amorphous InGaZnO₄, O atom (bonded to 2 In and 2 Ga; 2.67 Å from the defect) at an O vacancy holding one H (charge -1; as H on metal; the missing O was bonded to 1 In, 1 Ga and 1 Zn; nearest metals In at 1.9 Å, Ga at 2.1 Å, Zn at 2.1 Å, Ga at 2.8 Å and Ga at 3.2 Å)
functional: r2SCAN
remark: not checked against measurements; a learned potential made the glass; it may ionize in a larger cell; metals trap two of the electrons, and in HSE06 such forms are almost never as stable as charge +1; without the cell's charged background, about 0.2 eV higher per unit of positive charge; with the core hole its sign may differ
initial-state ΔBE(O 1s) vs. the O mean in the defect-free film: 0.60 eV
initial-state O 1s core-level binding energy shift relative to the same atom in the defect-free structure: 0.10 eV

one In atom on free-standing monolayer 1H-MoS2 with two S vacancies, one in each face and as close as they can be, where it lands
functional: r2SCAN+rVV10
remark: this method missed its lab check
normal distance to the central plane of the 2D layer: 2.96 Å

amorphous SiO₂ with a methylated surface, used as a model of SiOCH, having 2.8 Si-CH₃ and 1.4 OH per square nanometer, reaction O-H* + SiH3Cl → O-SiH3* + HCl, slab cell with a surface area of 1.45 nm²
functional: r2SCAN+rVV10
remark: this method missed its lab check on barriers; one patch of a glass that a learned potential made; the slab may have a lower form
energy barrier with respect to the adsorbed state: 1.01 eV
transition-state level, with the zero of energy at the separated reactants: 0.58 eV

an isolated pair of neutral Kr and Mo atoms, lowest electronic state found, positive if the Mo end is positive
functional: scalar-relativistic r2SCAN
dipole moment function μ(R) at R = 0.7 Å: -2.18 D
dipole moment function μ(R) at R = 0.8 Å: -2.17 D
dipole moment function μ(R) at R = 0.9 Å: -1.31 D
dipole moment function μ(R) at R = 1 Å: -0.39 D
dipole moment function μ(R) at R = 1.1 Å: -1.07 D
dipole moment function μ(R) at R = 1.2 Å: -0.88 D

Si-H/NH-terminated β-Si₃N₄(0001) (6.0 and 6.0 nm⁻², respectively), reaction Si-H* + BuSH → Si-SBu* + H2 (BuSH = butanethiol), slab cell with a surface area of 1.50 nm²
functional: ωB97M-V//r2SCAN+rVV10 with a CCSD(T) cluster correction
remark: r2SCAN+rVV10 missed its lab check on barriers
transition-state level, with the zero of energy at the separated reactants: 1.71 eV

B1 magnesia, Ti_Mg, under the most favourable growth conditions for the dopant, Δμ_Ti = -0.35 eV and Δμ_Mg = -0.67 eV relative to the elemental phases
functional: r2SCAN with HSE06 band edges
remark: not checked against measurements
formation energy at the VBM for charge state +2: -6.94 eV
formation energy at the VBM for charge state +1: -3.54 eV
formation energy at the VBM for charge state 0: 1.46 eV
formation energy at the VBM for charge state -1: 8.25 eV
defect formation enthalpy with the Fermi energy at midgap: -0.40 eV

iridium (Fm3̄m), freestanding nanowire (growth direction [111], diameter 0.92 nm), 31 atoms per unit cell, T = 300 K, transport along the wire axis
functional: r2SCAN
remark: not checked against measurements; a lower magnetic state may have been missed; magnetic here, unlike the bulk, perhaps spuriously; functionals differ widely on its moments
conductance in the ballistic limit: 5.94 G₀
conductance per unit cross-section in the ballistic limit: 0.693 ×10¹⁵ S/m²
Sharvin conductance per unit area relative to the bulk value: 0.367
bulk-normalized conductivity (CRTA, same τ as bulk): 0.142
majority-spin fraction of the ballistic conductance: 57 %

Mo(110), with half a layer of O in threefold hollows (2×1), S atom (in CH3S; bonded to C, and to 3 Mo of the surface) of reacted MeSH (split into CH3S (on Mo) and H (on Mo)), coverage 0.89 per nm²
functional: PBEsol ΔSCF on r2SCAN+rVV10 geometries
remark: its lab check passed, but had no case like this; other products may be lower
binding energy of the S 2p3/2 photoemission line (zero at the Fermi level, calibrated using one measured line): 162.45 eV

LaIr₂Ge₂ (P4/nmm), r2SCAN-relaxed structure
functional: HSE06
areal ballistic conductance for transport normal to the (001) plane: 0.177 ×10¹⁵ S/m²
areal ballistic conductance for transport normal to the (100) plane: 0.545 ×10¹⁵ S/m²
areal ballistic conductance for transport normal to the (110) plane: 0.530 ×10¹⁵ S/m²
areal ballistic conductance for transport normal to the (101) plane: 0.515 ×10¹⁵ S/m²
areal ballistic conductance for transport normal to the (111) plane: 0.514 ×10¹⁵ S/m²

CNH* → NH* + C* on Al-terminated RuAl(100)
functional: RPBE//rev-vdW-DF2
E_TS − E_IS, with the adsorbed reactant as initial state: 1.23 eV

the reaction CHCHCHCH* → CHCHCH* + CH* on N/Ti-terminated TiN(100)
functional: optB88-vdW//rev-vdW-DF2
remark: the same calculation in rev-vdW-DF2 missed its lab check
E_TS − E_IS, with the adsorbed reactant as initial state: 1.98 eV

amorphous multicomponent oxide with In, Ga and Zn cations in a mole ratio of 4:2:3, O atom (bonded to 4 In; 3.42 Å from the defect) at interstitial H (charge -1; as a hydroxyl; nearest metals In at 2.6 Å, In at 2.7 Å, In at 3.0 Å, Zn at 3.0 Å and In at 3.2 Å)
functional: r2SCAN
remark: such values missed their lab check; a learned potential made the glass; metals trap two of the electrons, and in HSE06 such forms are almost never as stable as charge +1
¹⁷O quadrupolar coupling constant C_Q: 2.29 MHz
asymmetry η_Q of the quadrupole coupling tensor: 0.51

vacant S site near the interface between a monolayer of MoS₂ and its h-BN overlayer, z = 1.5 Å into the ML MoS₂ from interface 2, site with 3 Mo nearest neighbours
functional: HSE06+D3(BJ)
remark: one site in one model; includes a wider rearrangement of the stack; not converged with the cell's size; this method missed its lab check
E(+1/0) − E_v, 1L-MoS₂: 0.07 eV
transition level below conduction band of monolayer MoS2 (+1/0): 2.05 eV
transition level above valence band of h-BN (+1/0): 0.47 eV
transition level below conduction band of h-BN (+1/0): 5.06 eV

the gas-phase dissociative ionization e⁻ + Ga(NEt2) → Ga⁺ + NEt2 + 2 e⁻
functional: r2SCAN-D4//ωB97X-D3(BJ)
remark: not checked against measurements
thermochemical threshold at 0 K: 9.13 eV

monolayer MoS2, after replacing 0.7 S per nm² by 2 O each, 1.40 nm² cell
functional: r2SCAN+rVV10
Q_Bader (mean, before modification) of surface Mo that ends up bonded to 1 added O: 1.33 e
mean Bader charge of surface Mo bonded to 1 added O, after modification: 1.46 e
initial mean bond distance to back-bonded S neighbours, intact bonds, for surface Mo that takes up 1 added O: 2.404 Å
mean Mo–S back-bond length after modification, intact back bonds of surface Mo bonded to 1 added O: 2.403 Å

CH₃N(C)CH₂CO(a) → CH₃N(C)CH₂(a) + CO(a) on the nickel (111) surface
functional: r2SCAN+rVV10//rev-vdW-DF2
remark: not checked against measurements
energy change of the surface reaction, each species adsorbed on its own: -0.27 eV

amorphous multicomponent oxide with In, Ga and Zn cations in a mole ratio of 3:1:1, O atom (neighbours In at 2.14 Å (which has 6 O), In at 2.19 Å (6 O), In at 2.21 Å (6 O), In at 2.35 Å (5 O); 3.03 Å from the defect) at interstitial H (charge -1; as H on metal; nearest metals In at 1.7 Å, In at 2.1 Å, In at 3.1 Å, In at 3.5 Å and Ga at 4.0 Å)
functional: r2SCAN
remark: such values missed their lab check; a learned potential made the glass; usually not the lowest form at this charge; includes a lasting rearrangement of the glass
¹⁷O quadrupolar coupling constant C_Q: 2.33 MHz
asymmetry η_Q of the quadrupole coupling tensor: 0.61

dimerized Si(100) (2×1) fully covered by NH₂/H pairs, one per dimer, with the NH₂ groups in line along one side of the row, Br atom (no bond to the surface; accepting 2 H bonds from N) of reacted HBr (split into Br (with no bond to the surface) and H (on N)), θ = 0.85 nm⁻²
functional: r2SCAN ΔSCF on r2SCAN+rVV10 geometries
remark: its lab check passed, but had no case like this; other products may be lower
Br 3d5/2 binding energy (referenced to the vacuum level of the adsorbate-free surface, calibrated to one measured line): 71.45 eV

Al3Sc (Pm-3m), interstitial O, most stable site, O next to 3 Al and 1 Sc
functional: r2SCAN
remark: rough, from a coarse k-mesh
defect relaxation volume: 11.5 Å3

otherwise clean Si(001)-2×1, reaction H* + Cl* → HCl(g) (recombinative desorption) at neighbouring atoms of two dimers in one row (Si-H and Ge-Cl), 2.36 nm² cell
functional: rev-vdW-DF2//r2SCAN+rVV10
remark: not checked against measurements; a state with two lone dangling bonds may have a lower, spin-polarized form
energy of reaction to the separated products: 1.68 eV

dissociation of adsorbed MoO(OH) into adsorbed MoO and OH on the Si-terminated Mo₃Si(110) surface
functional: rev-vdW-DF2
remark: this method puts whole depositions too far uphill
energy change of the surface reaction, each species adsorbed on its own: 0.48 eV

single Ag atom on unsupported 1H-phase WSe₂ monolayer with a pore left by removing one W and its full shell of six Se
functional: HSE06+rVV10 on r2SCAN+rVV10 geometries
remark: the same calculation in r2SCAN+rVV10 missed its lab check; the empty opening is metastable
binding energy at the global-minimum site with respect to the free atom, positive if bound: 4.33 eV
relative energy of the deepest site (zero: adatom on pristine sheet): -3.72 eV

the gas-phase ion-pair formation e⁻ + GeH(GeH3) → GeH⁺ + GeH3⁻ + e⁻
functional: ωB97M-V//ωB97X-D3(BJ)
remark: not checked against measurements
thermochemical threshold at 0 K: 8.32 eV

amorphous multicomponent oxide with In, Ga and Zn cations in a mole ratio of 1:3:2, Zn atom (bonded to 4 O at 1.94 to 2.11 Å), quenched structure 2, no defects
functional: LAK on r2SCAN geometries
remark: such values missed their lab check; a learned potential made the glass
⁶⁷Zn quadrupolar coupling constant C_Q: 22.3 MHz